Simulation summary

Formula	Space group	System	Theory	Energy relative to the unstrained cell [meV/atom]	Uniaxial stress, positive in tension [GPa]
SrPbSn2O6	I-42m	-2% uniaxial strain along [001]	MACE-MPA-0 (machine-learned potential)	3.528	-4.174